formula & space group & system & method & remark & result & expt. \\
\hline
Be3LaYAs4 & P-6m2 & - & rSCAN & - & cell volume per atom 23.1 Å^3/atom & - \\
rhombohedral graphite (C) & - & freestanding sheet, 3 layers thick & non-SCC DFTB+LJ (tight binding) & doubtful: it includes the strain energy of another functional's geometry & cleavage energy 0.62 J/m² & - \\
O1-CoO$_2$ & P$\bar{3}$m1, #164 & freestanding sheet, 3 layers thick & vdW-DF-cx & - & theoretical VBM–CBM gap 0.00 eV & - \\
W2SeTe3 & C2/m & sheet, 1 layer & HSE06@PBE & doubtful & ionisation energy 4.75 eV & - \\
Ti2N2O & Cmc21 & (110) surface, 10.4 Å film & DFT-PBE & doubtful: the cells may differ in a second way, such as a distortion that only some of them made, so their differences needn't come from the stated change & surface energy γ 0.78 J/m² & - \\
β-Ge3N4 & P63/m & - & HSE06@PBE & - & theoretical smallest valence-to-conduction band gap at the same k-point 3.430 eV & - \\
ordered In$_{0.25}$Ga$_{0.75}$Se & - & mercury at the indium position (Hg$_{In}$) in a sheet, 1 out of 4 & DFT-r2SCAN & - & substitution energy 1.69 eV & - \\
GeSiO4 & P21/c & - & DFT-PBE & - & theoretical VBM–CBM gap 2.72 eV & - \\
FeNiSb$_2$S$_2$ & Pm, #6 & neutral sulfur vacancy (V$_{S}$) (next to 1 Fe, 2 Ni and 1 Sb), 24-atom supercell & DFT-PBE & - & density of states within about 0.4 eV of the Fermi energy 0.582 states/eV per atom; degree of spin polarisation around E$_F$ -10.71 %; total magnetization of the cell 1.451 μ_B; largest local spin magnetic moment μ$_{spin}$ 1.334 μ_B & - \\
Sn$_3$ZnO$_4$ & Pm$\bar{3}$m, #221 & - & MACE-MPA-0 (machine-learned potential) & - & Hill-averaged shear modulus G$_H$ 6.78 GPa; Hill Young's modulus E$_H$ 19.88 GPa; elastic constant C$_{11}$ 120.9 GPa; elastic constant C$_{12}$ 88.42 GPa; elastic constant C$_{44}$ 3.42 GPa; highest zone-center phonon frequency of the computed cell 125.0 cm^-1 & - \\
TiSi2 & Immm & - & DFT-PBE & - & electronic DOS g(E$_F$) 0.466 states/eV per atom; average band velocity magnitude at E$_F$ 6.083 10⁵ m/s & - \\
CoNi4Si10 & Immm & - & vdW-DF-cx & - & density of states within about 0.4 eV of the Fermi energy 0.217 states/eV per atom & - \\
Ba2HfZrS6 & P21/c & - & WC & doubtful: it includes the strain energy of another functional's geometry & mixing enthalpy with respect to Pnma BaZrS$_3$ and Pnma BaHfS$_3$ -0.413 meV per atom & - \\
HfPtSe$_2$Te$_2$ & P3m1, #156 & neutral platinum vacancy (V$_{Pt}$), 24-atom supercell & optB88-vdW & - & density of states within about 0.4 eV of the Fermi energy 0.459 states/eV per atom & - \\
GeBi$_2$Te$_4$ & R$\bar{3}$m, #166 & - & optB86b-vdW & - & formation energy from the elements -0.20 eV per atom & formation enthalpy = -114 kJ/mol \\
Li8S3O & Pm-3m & - & DFT-PBE & - & theoretical max. energy gap near E$_F$ 3.034 eV; theoretical energy gap between occupied and unoccupied states 3.034 eV & - \\